DFT results

crystal	space group	system	functional	remark	result
clean cobalt (0001) surface	-	reaction MoO2Cl2 → MoOCl2* + O* (dissociative adsorption), 0.84 nm² surface cell	r2SCAN+rVV10	this method missed its lab check on barriers; other bonds change too	energy barrier measured from an intermediate 0.98 eV; ETS − E(separated reactants) -1.96 eV; Eb,rev from an intermediate state 0.37 eV
the reaction Si2H6* → SiH3SiH2* + H* on Si-terminated NbSi2(10-12)	-	-	r2SCAN+rVV10//rev-vdW-DF2	the same calculation in rev-vdW-DF2 missed its lab check; it probably has a faster way to split	activation energy from the adsorbed reactant 0.00 eV; transition-state energy referenced to the vapor-phase reactant -1.00 eV
TeEt2 adsorbed on α-cristobalite SiO2(101) with 4.9 single silanols per nm²	-	adsorbed without dissociation, 0.61/nm²	r2SCAN+rVV10	-	shortest non-bonded adsorbate Te to surface H distance 2.48 angstrom
β-Si3N4(0001) (6.0 NH2/nm², 6.0 NH/nm²)	-	N atom (in C10H24N3W; bonded to C and W; one of 2 alike) of the adsorbed product of the step N-H* + W(NtBu)2(NMe2)2 → N-W(NtBu)2(NMe2)* + HNMe2, adsorbate coverage of 0.67 per nm²	HSE06 ΔSCF on r2SCAN+rVV10 geometries	its lab check passed, but had no case like this; the product may have lower forms	N 1s XPS peak position on a binding-energy scale zeroed at the adsorbate-free surface's vacuum level and calibrated with one measured line 401.19 eV; nitrogen 1s core-electron binding energy shift (ΔCEBE) from the same level in the substrate 0.75 eV
InP	F-43m	uniaxial tension along [100] superimposed on a constant hydrostatic tensile stress of 2 GPa, other stress components relaxed, stress and strain relative to the hydrostatic state	r²SCAN	-	ε_trans along [010] at ε_axial = +15% -3.8 %; ε_trans along [010] at ε_axial = +17.5% -4.1 %; ε_trans along [010] at ε_axial = +20% -4.5 %; ε_trans along [010] at ε_axial = +22.5% -4.7 %; ε_trans along [010] at ε_axial = +25% -4.9 %; ε_trans along [010] at ε_axial = +27.5% -5.1 %
Al2Lu	Fd-3m	interstitial Cl	PBEsol + defect scattering theory	not checked against measurements	dilute-limit defect resistivity per at.% 33.4 μΩ cm per at.%
m-ZrO2(-111) hydroxylated with 4.5 bridging OH nm⁻²	-	MoCl5 adsorbed on a full inhibitor layer of (dimethylamino)trimethylsilane (bound by SiMe3(NMe2) + H* → SiC3H9* + C2H7N; 3.0 per nm²), 1.33 nm² supercell	rev-vdW-DF2//r2SCAN+rVV10	not checked against measurements	molecular ΔE_ads (negative for binding) -0.38 eV
gaseous Ir(NO)	-	name: nitrosyliridium	ωB97M-V//ωB97X-D3(BJ)	-	iridium 5d content of the orbital vacated by vertical electron removal 100 %; root-mean-square radius of the orbital emptied on vertical ionisation 1.1 angstrom
GaN(10-10) (clean surface)	-	etch step *NH + HF(g) → F (on 1 Ga) + *NH-H (HF splitting its H-F bond; once the site has reacted with 1 HF), 0.99 nm² surface cell	HSE06-D3(BJ)//r2SCAN+rVV10	-	calculated thin-slab energy gap before the reaction step, taking surface states into account 2.89 eV; position of the slab's highest filled level prior to reaction, with the vacuum level set to zero -6.82 eV; lowest unoccupied orbital energy of the initial slab on the absolute vacuum scale -3.93 eV; calculated thin-slab energy gap at the reaction saddle point, taking surface states into account 2.85 eV; calculated bandgap of the thin slab with surface states in the adsorbed-product configuration 2.94 eV
HCl attack on an In(OH)2(H2O)-PH2 cluster representing InP with In–P bond rupture in aqueous medium	-	pathway with the new ligand coordinating to the metal first, 3 additional explicit waters, preformed etchant complex at 1 mol/L	ωB97M-V/SMD//B3LYP-D4	this method missed its lab check; includes the metal's uptake of water; the metal may hold too few waters	product-complex free energy at 25 °C, referenced to the free reactants -45.4 kJ mol⁻¹
H interstitial near the amorphous Al2O3/amorphous In3GaZn2O8 interface	-	2.1 Å inside a-In3GaZn2O8 from interface 1, coordinated by 1 O (q = +1) or by 1 In and 1 Zn (q = -1), EF = EV of a-In3GaZn2O8, H2 molecule reference	HISS	one site in one model; includes a wider rearrangement of the stack; not checked against measurements	defect formation energy E_f for q = +1 -3.84 eV
IrAl	Pm-3m	Ir on Al's site	RPBE + defect scattering theory	not checked against measurements; may not be converged with the cell's size; spin-orbit coupling would change it	dilute-limit defect resistivity per at.% 32.1 μΩ cm per at.%
dipolar dissociation (DD) channel e⁻ + AlClBr2 → Cl⁻ + [AlBr2]⁺ + e⁻ (gas phase)	-	-	CCSD(T)//ωB97X-D3(BJ)	not checked against measurements	thermochemical onset at 0 K 8.93 eV
amorphous GaZnO_x (Ga/Zn = 1/2)	-	Zn atom (neighbours O at 1.90, 1.97, 2.03 and 2.08 Å; nearest metal Zn at 2.99 Å; 3.94 Å from the defect) at interstitial H (charge 0; as H on metal; nearest metals Zn at 1.7 Å, Zn at 1.8 Å, Zn at 1.9 Å, Zn at 2.8 Å and Zn at 3.5 Å)	LAK on r2SCAN geometries	a learned potential made the glass; the structure isn't a minimum in HSE06; this form is never the stable one in HSE06	site-projected s spin magnetisation (PAW sphere) -0.002 electrons; spin-up minus spin-down p occupancy of the atom's PAW sphere 0.003 electrons; d-orbital spin population in the atom's PAW sphere 0.009 electrons
hydrogen interstitial defect in amorphous In-Ga-Zn oxide of metal composition In:Ga:Zn = 1:3:2	-	model 5 (168 atoms/cell), Fermi level at EC, reservoir ½H2	HSE06 (relaxed in HSE06)	a learned potential made the glass; not checked against measurements; includes a lasting rearrangement of the glass	formation energy E_f at the most favorable site for OH with two neighboring trapped electrons at charge -1 0.27 eV
β-Ga2O3	C2/m	Te_O center, net charge 0, at the O lattice position having 3 Ga atoms 1.84 to 1.94 Å away	r²SCAN	such values missed their lab check, which had only other elements	Ga 2p initial-state CLS (binding-energy scale, perfect-crystal reference) of one atom at a distance of 2.4 Å from the defect centre 0.57 eV; Ga 2p core-electron binding energy shift ΔCEBE referenced to defect-free bulk (initial-state model, mean of 2 atoms at a distance of 2.5 Å from the defect centre) 0.26 eV; Ga 2p core-electron binding energy shift ΔCEBE referenced to defect-free bulk (initial-state model, mean of 2 atoms at a distance of 2.9 Å from the defect centre) 0.04 eV; Ga 2p initial-state CLS (binding-energy scale, perfect-crystal reference) of one atom at a distance of 3.2 Å from the defect centre 0.17 eV